Calculated properties

formula, space group, system, functional, remark, result
rhombohedral tungsten disulfide, -, "ε_[1-100] = -1.2%, uniaxial", GFN1-xTB (tight binding), doubtful: it relaxed to a cell whose proportions differ from the given one's by over 8%, strain energy Es 1.534 meV atom⁻¹; tension-positive uniaxial stress -2.454 GPa
BeCdO2, I-42d, "uniaxial [100] strain of +2%, laterally clamped", DFT (PBEsol), -, strain energy Es 2.982 meV atom⁻¹; tension-positive uniaxial stress 4.811 GPa
chalcopyrite cadmium tin arsenide, I-42d, "ε_[110] = +1%, uniaxial", DFT-LDA, -, strain energy Es 0.619 meV atom⁻¹; tension-positive uniaxial stress 0.729 GPa
TaNbSi2C4, P3m1, "-4.5% biaxial strain in the (10-10) plane, other dimensions held", PET-OMat-S (machine-learned potential), -, strain energy Es 79.27 meV atom⁻¹; direction-averaged in-plane stress σip (positive for tension) -25.14 GPa